Simulation summary

Si3Ge (P-4m2) doped with boron to 3.8×10²⁰ cm⁻³ (1.04% of the silicon sites), ordered alloy, periodic array of neutral dopants, site beside 4 Si, at the undoped r2SCAN lattice, site symmetry -42m by r²SCAN (remark: not checked against measurements; another form is close in energy, and other methods may prefer it) -> mean nearest-neighbor distance of B 2.095 Å, displacement of B from the lattice site 0.00 Å, mean nearest-neighbor distance of the replaced atom in the undoped host 2.362 Å, mean linear lattice strain if the cell were freed -0.230 %, lattice strain along c if the cell were freed -0.198 %, lattice strain perpendicular to c if the cell were freed -0.245 %